{"compound": "Cl at a Σ = 13 (431)[-111] symmetric tilt GB in body-centred cubic Mo", "system": "area per solute atom of 1.01 nm²", "method": "r2SCAN", "remark": "not checked against measurements", "segregation energy to the free surface, referenced to a substitutional solute in bulk Mo, most favourable site on either fracture surface (negative favours segregation) [eV]": -6.68}
{"compound": "S at the coincidence interface of Mo(110) with Si-terminated 3C-SiC(111)", "system": "one solute atom per 0.84 nm², matched at 6:5 surface cells, rotated by 19.5°, SiC strained by 2.3% and 0.2%", "method": "r2SCAN", "remark": "not checked against measurements; an idealized interface, with no sites tried inside the SiC", "solute free-surface segregation energy, Mo fracture surface vs bulk Mo substitutional site (negative if favourable) [eV]": -4.71}